First-principles data

With PBEsol, we obtain for HgCd3Se4 (No. 6) (under biaxial strain of -3.6% in the (100) plane) a strain energy Es of 20.20 meV/atom and a direction-averaged in-plane stress σip (positive for tension) of -3.109 GPa. With PBEsol, we obtain for Al2Ga3As5 (No. 119) (uniaxial strain ε = +3% along [100]) a strain energy Es of 6.476 meV/atom, an axial stress under uniaxial loading (tensile positive) of 3.050 GPa and a mh* (harmonic average over directions) of 0.139 m₀. Calculations on HfPtGe (Pnma) (+0.5% biaxial strain in the (010) plane) with MACE-MPA-0 (machine-learned potential) yield a strain energy Es of 0.704 meV/atom and a direction-averaged in-plane stress σip (positive for tension) of 1.303 GPa. With PET-MAD-S 1.6 (machine-learned potential), we obtain for Cd3CaO4 (Cmmm) (+1% biaxial strain in the (001) plane) a strain energy Es of 1.806 meV/atom and a direction-averaged in-plane stress σip (positive for tension) of 2.150 GPa. Calculations on PtCo7 (No. 225) (under biaxial strain of +1% in the (001) plane) with EAM (force field) yield a strain energy Es of 0.848 meV/atom and a direction-averaged in-plane stress σip (positive for tension) of 1.137 GPa. With r²SCAN, we obtain for HgCsN3O6 (No. 146) (under biaxial strain of -1.5% in the (0001) plane) a strain energy Es of 1.289 meV/atom and a direction-averaged in-plane stress σip (positive for tension) of -0.664 GPa. Calculations on Ni4Ti3Ge4 (No. 71) (under biaxial strain of +1% in the (001) plane) with PET-OMat-S (machine-learned potential) yield a strain energy Es of 2.323 meV/atom and a direction-averaged in-plane stress σip (positive for tension) of 2.636 GPa. With r²SCAN, we obtain for GaAuCu2Se4 (No. 121) (under biaxial strain of -1% in the (100) plane) a strain energy Es of 0.437 meV/atom and a direction-averaged in-plane stress σip (positive for tension) of -0.354 GPa.